| compound | symmetry | system | method | remark | principal ¹⁹⁷Au hyperfine value (smallest in size) [MHz] | principal ¹⁹⁷Au hyperfine value (middle in size) [MHz] | principal ¹⁹⁷Au hyperfine value (largest in size) [MHz] | core-polarization part of the isotropic ¹⁹⁷Au hyperfine coupling [MHz] |
|---|---|---|---|---|---|---|---|---|
| diamond cubic Si | No. 227 | Au<sub>Si</sub>-Mn<sub>i</sub> associate, charge +1, spin 3/2, about C3v symmetry, nucleus: Au with 4 Si at 2.34 to 2.50 Å and 1 Mn at 2.57 Å, part of the defect, 2.57 Å from the atom with the most spin | DFT-HSE06 | transition-metal guests' couplings missed their lab check; may be spin-contaminated; sensitive to the k-mesh; the orbital term is left out, and may be large | 17.7 | 17.7 | 28.0 | 3.15 |